Calculated properties

Q: What does rev-vdW-DF2 give for Al(CH3)2Cl2 adsorbed on the Al/Ir-terminated IrAl(110) surface (remark: some starts fell apart, so it may be short-lived)?
A: The nearest surface Ir distance from adsorbate Al is 2.54 Å, the shortest adsorbate-surface Al-Al bond length is 2.90 Å, the nearest surface Ir distance from adsorbate C is 2.25 Å, the nearest surface Al distance from adsorbate C is 2.46 Å, the nearest surface Ir distance from adsorbate Cl is 2.51 Å and the largest Al-C bond length inside the adsorbate is 2.47 Å.

Task: estimate the transition-state theory on ωB97M(2)//PBE0-D3(BJ) result for the gas-phase reaction TiHCl3 → TiCl2 + HCl (remark: not checked against measurements; the products need a change of spin).
Answer: log10 k∞ (s⁻¹) at 200 °C -11.1, log10 k∞ (s⁻¹) at 300 °C -6.7 and log10 k∞ (s⁻¹) at 400 °C -3.6

Task: estimate the PBE0-D3(BJ) on r²SCAN+rVV10 geometries result for one He atom in a-Al2SiO5 (at the minimum-energy site of one simulation cell, centre 2.63 Å from the closest atom of the guest-free glass, closest contact He···O = 2.65 Å) (remark: not checked against measurements; a learned potential made the glass).
Answer: solution energy (relative to the free gas, negative if bound) -0.01 eV

Task: estimate the PBEsol (partly with r²SCAN force constants) + T-matrix and Boltzmann transport result for iron substituting for carbon in 4H-silicon carbide (polytype 4H, Fe relaxed away from the quasi-cubic C position, defect charge +2, 2 unpaired electrons, phonon scattering by carriers excluded, mean over directions) (remark: the same calculation in r2SCAN missed its lab check on dopants that give free carriers; the defect's scattering is probably a little low; leaves out scattering by the defect's spin or reorientation; may not be converged in the phonon mesh; rough, as it's largely extrapolated to long waves; from a small supercell, whose images affect the defect strongly; rough, as it relaxed to another structure than r2SCAN's; that move may be an artifact of one k-point; sensitive to a small gap between the defect's levels).
Answer: 300 K lattice thermal conductivity at a defect density of 1E21 cm-3 41.6 W m⁻¹ K⁻¹

Q: What does PBE0-D3(BJ) give for gaseous ZrH4?
A: The Zr-H internuclear separation (center-ligand) is 1.843 Å, the central Zr atomic charge from intrinsic atomic orbitals is 1.27 e and the QTAIM charge on the central Zr is 2.18 e.

Task: estimate the r²SCAN+rVV10 result for the reaction SiMe3(NEt2) → C7H18NSi* + H* (by C-H scission, with the H going to the surface's N; SiMe3(NEt2) = (diethylamino)trimethylsilane) on bare TiN(100) (1.16 nm² cell) (remark: not checked against measurements).
Answer: reaction energy with the products still adsorbed, referenced to the separated reactants -0.10 eV

Q: What does LC-ωPBE give for a Si dangling bond (backed by three Si, a centre of the Pb family) near the interface of SiO2 on a Si(001) substrate (model #3) (0.9 Å into the Si from interface 1, total charge 0, reaction: Si• + H2 → Si-H + H) (remark: one path at one site in one model; the released atom ends up bonded, not free; the same calculation in HSE06 missed its lab check)?
A: The forward activation energy is 1.02 eV, the reverse reaction barrier is 0.41 eV and the reaction energy, ΔE is 0.61 eV.

Q: What does transition-state theory on rev-vdW-DF2//r²SCAN+rVV10 give for the reaction O-H* + SiH3(nBu) → O-SiH2(nBu)* + H2 (SiH3(nBu) = butylsilane) on SiOCH model surface of methylated a-SiO2 (2.8 Si-CH3/nm², 1.4 OH/nm²) (1.45 nm² surface unit cell, gas-phase pressure of 10 Pa) (remark: this method missed its lab check on sticking probabilities; one patch of a glass that a learned potential made; the slab may have a lower form)?
A: The Ea(from adsorbed state, 250 °C) in the Arrhenius rate law is 1.46 eV, the common logarithm of the forward reaction rate coefficient (per second, from the adsorbed state) at 250 °C is -2.4, the log10 of the reverse rate constant in s⁻¹ at 250 °C is -11.9 and the log10 γ (γ = reaction probability per collision) at 250 °C is -15.5.